| formula | space group | system | functional | workfunction [eV] |
|---|---|---|---|---|
| Fe3AlSi2 | P4/mmm, No. 123 | (103) surface, no spin | DFT (r2SCAN) | 4.84 |
| AcRh2Si2 | I4/mmm, No. 139 | (103) surface | DFT (r2SCAN) | 3.41 |